HSE predicts that a hydrogen interstitial defect adjacent to a substitutional nitrogen impurity at the oxygen site in monoclinic hafnium dioxide (charge -1, spin 1/2, on the O site with 3 Hf at a mean 2.08 Å, about C1 symmetry, nucleus: Hf with 7 O at 2.06 to 2.24 Å, 3.38 Å from the atom with the most spin) (remark: hardly checked against measurements for such a metal; this charge is never the stable one; the orbital term is left out, and may be large; the isotropic part lacks core polarization) has a principal ¹⁷⁷Hf hyperfine value (smallest in size) of 14.2 MHz, a principal ¹⁷⁷Hf hyperfine value (middle in size) of 16.6 MHz and a principal ¹⁷⁷Hf hyperfine value (largest in size) of 17.4 MHz.